First-principles data

| Crystal | System | Functional | Remark | W 4f7/2 core-level binding energy (CLBE, Fermi-level reference, aligned to one measured peak) [eV] | W 4f7/2 CLS relative to the substrate component [eV] | Initial-state component of the W 4f7/2 binding energy shift with respect to the substrate line [eV] | Final-state component of the W 4f7/2 CLS (referenced to the substrate line) [eV] |
|---|---|---|---|---|---|---|---|
| clean (110) surface of tungsten | surface W atom (bonded to H and 10 W, and to C of the adsorbate; level with the adsorbate-free surface's top heavy atom; one of 2 alike) beside intact adsorbed MgCp2, coverage = 0.88/nm2 | r2SCAN ΔSCF on r2SCAN+rVV10 geometries | its lab check passed, but had no case like this; partly dissociated, with a bond stretched by over 18% | 31.08 | -0.31 | -0.18 | -0.13 |